DFT results

## amorphous InGaZnO4, Ga atom (bonded to 4 O; 3.61 Å from the defect) at an O vacancy (charge 0; the missing O was bonded to 2 In, 1 Ga and 1 Zn; nearest metals In at 1.9 Å, Zn at 2.0 Å, Ga at 2.0 Å, In at 2.1 Å and Zn at 3.3 Å)
LAK on r2SCAN geometries results
remark: such values missed their lab check; a learned potential made the glass
⁷¹Ga quadrupole coupling constant (C_Q): 14.5 MHz